CrO2(100) (P4_2/mnm)/Mo2N(101) (I4_1/amd) junction, lattice match 3; r2SCAN+rVV10; shortest interatomic distance across the interface: 2.00 Å
Ir/CdSe(0001) metal-semiconductor junction; r²SCAN; specific interfacial energy: 1.67 J/m²
Li(110) (Im-3m)/Zr2Se(010) (Pnnm) junction; r2SCAN+rVV10; work of separation: 1.58 J/m²; shortest interatomic distance across the interface: 2.53 Å; junction contact potential: -0.433 eV
IrGe/Si(100) metal-semiconductor junction; r2SCAN with HSE06 band edges; Schottky barrier Φ_n: 0.815 eV; Schottky barrier Φ_p: 0.304 eV
AlInAs2(112) (P-4m2) [zincblende (110)]/Ca3WO6(10-1) (P2_1/c) junction; r2SCAN+rVV10; work of separation: 1.54 J/m²; shortest interatomic distance across the interface: 1.76 Å; interfacial dipole shift: 1.22 eV
film of Rh(001) on HfGeO4(001); r2SCAN+rVV10 with HSE06 band edges; Schottky barrier Φ_n: 2.29 eV
P63mc ZnO(0001)B on P-3m1 ZrSe2(0001), fit 2; r2SCAN+rVV10; work of separation: 0.673 J/m²; shortest interatomic distance across the interface: 2.38 Å
amorphous Si0.7Al0.3O1.85 on 4H-SiC; r2SCAN with hybrid band edges (remark: a learned potential made the glass; this method failed a lab check: barrier for electrons); electron barrier height: 2.42 eV